crystal	symmetry	theory	energy of mixing from Ag3O and Cu3O in the P-31m structure [meV/atom]
triclinic Ag3Cu3O2	P1, No. 1	HSE12	20.63